| crystal | symmetry | case | functional | remark | result |
|---|---|---|---|---|---|
| MoS$_{2}$Te$_{2}$W | #8 | Sb dopant on a Mo site, 1-in-6 replacement | rVV10 | doubtful: the moment doesn't fit the electron count, so bands are partly filled on this k-mesh | calculated ε(lowest unoccupied) − ε(highest occupied) 0.000 eV |
| GaSeTeTl | - | As dopant on a Te site in a sheet, x_As = 11.1% | DFT (PBEsol) | - | thickness excluding van der Waals radii 5.309 Å; average distance from the impurity site to the 3 nearest atoms 2.638 Å; relative change in area per atom -2.361 % |
| BiLi$_{2}$NbO$_{6}$ | #148 | (11-20) facet, 7.8-Å-thick slab | DFT (PBEsol) | - | mean nearest-neighbour (NN) spacing 1.935 Å; z$_{max}$ − z$_{min}$ of the slab's atomic positions 7.123 Å; closest atom–atom distance 1.767 Å |
| AgTa$_{3}$ | #223 | neutral Ag vacancy, 32 atoms/cell | DFT (PBEsol) | - | average outward breathing displacement of the defect's nearest neighbours -0.091 Å; maximum host-atom displacement 0.103 Å |
| NbS$_{6}$W$_{2}$ | #8 | two-dimensional structure, 1 layer thick | PBE+D3(BJ) | - | cleavage energy 0.6 J/m² |
| CdS$_{2}$SeZn$_{2}$ | #156 | (11-20) facet, 7.9-Å-thick slab | Stillinger-Weber (force field) | - | surface energy σ 0.9 J/m² |
| S$_{3}$TaTeW | #156 | neutral native W interstitial, pure-element reservoirs, 24-atom supercell | optB88-vdW | - | formation enthalpy 1.1 eV |
| Ta2NbSi6 | - | (001) film, about 13 Å thick ({0001} on the underlying hexagonal axes), with Hf for the outermost Ta | WC | - | electron work function 3.5 eV |
| Br$_{2}$PtSb$_{2}$Zr | #6 | - | PET-OMAD-S (machine-learned potential) | doubtful: it includes the strain energy of another functional's geometry | formation energy -0.6 eV atom⁻¹ |
| Ba$_{2}$LaO$_{6}$Ta | #148 | neutral Ba vacancy, 30 atoms/cell | r2SCAN meta-GGA | - | calculated largest gap near E$_{F}$ 4.046 eV; calculated ε(lowest unoccupied) − ε(highest occupied) 0.000 eV |
| AgBiOTe | #129 | (100) facet, 4.1-Å-thick slab | SevenNet-l3i5 (machine-learned potential) | - | surface energy σ 0.3 J/m² |
| CsCl-type AgLi | #221 | (110) facet, 11.1-Å-thick slab | r²SCAN+D3(BJ) | - | calculated E$_{g}$ 0.0 eV |
| 2H-tungsten(IV) selenide | - | neutral W vacancy, 24 atoms/cell | PBE+D3(BJ) | doubtful: the moment doesn't fit the electron count, so bands are partly filled on this k-mesh | net spin magnetization integrated over the cell 0.750 Bohr magnetons; highest spin magnetic moment among all atomic sites 0.086 Bohr magnetons |
| Ga6Se3Te2S | - | sheet | WC | doubtful | E$_{vac}$ − E$_{CBM}$ 3.6 eV |
| As$_{3}$GaIn$_{3}$P | #160 | neutral antisite In on the P sublattice, pure-element reservoirs, 32-atom supercell | DFT-LDA | doubtful: it includes the strain energy of another functional's geometry | formation enthalpy 1.2 eV |
| AgCu3O2 | Cmce | (110) surface, 8.8 Å film | MACE-MPA-0+D3(BJ) (machine-learned potential) | doubtful: the cells may differ in a second way, such as a distortion that only some of them made, so their differences needn't come from the stated change | surface energy σ 1.1 J/m² |
| 2H-lead diiodide | - | two-dimensional structure, 2L | PBE+D3(BJ) | - | E$_{vac}$ − E$_{VBM}$ 6.2 eV |
| P$_{2}$TaV | #44 | - | r2SCAN meta-GGA | - | Fermi velocity averaged over the Fermi surface 2.666 10⁵ m/s |
| Al$_{5}$As$_{4}$P | #119 | (100) facet, 6.0-Å-thick slab | DFT-LDA | - | E$_{vac}$ − E$_{CBM}$ 5.2 eV |
| O$_{7}$Sc$_{2}$SiTi | #8 | (010) facet, 4.3-Å-thick slab | DFT (PBEsol) | - | surface energy σ 1.4 J/m² |
| SnBiSbTe4 | - | As substituting for Te (next to 3 Bi and 3 Sn) in a sheet, 1 in 16 | PW91 | doubtful | net spin magnetization integrated over the cell 0.171 Bohr magnetons; highest spin magnetic moment among all atomic sites 0.013 Bohr magnetons |
| InGaSbAs | P3m1 | (11-20) surface, 6.6 Å film | DFT (PBEsol) | - | E$_{vac}$ − E$_{CBM}$ 4.4 eV |
| hafnium zirconate (HfZrO$_{4}$) | #11 | - | DFT (PBE) | - | a-axis length 6.370 Å; lattice constant b 3.607 Å; unit-cell edge length c 6.373 Å; ρ 8.112 g/cc; mean nearest-neighbour (NN) spacing 2.069 Å; β (conventional cell) 111.1 degrees |
| Ru$_{2}$TaTi | #123 | Zr dopant on a Ti site, 1-in-8 replacement | r2SCAN meta-GGA | - | electronic DOS in a window of about ±0.4 eV centered on the Fermi energy 0.954 states/eV per atom |